{"formula": "gadolinium gallium garnet (Gd3Ga5O12)", "case": "Mn_i", "xc": "DFT (r2SCAN)", "partial atomic volume of a single added Mn atom [Å3]": 22.0, "M_tot(host cell + one Mn atom) − M_tot(host cell) [μB]": 3}
{"formula": "MgAl6O10", "sg": "Cm, No. 8", "case": "Mn_i", "xc": "DFT (r2SCAN)", "partial atomic volume of a single added Mn atom [Å3]": 15.4, "M_tot(host cell + one Mn atom) − M_tot(host cell) [μB]": 5}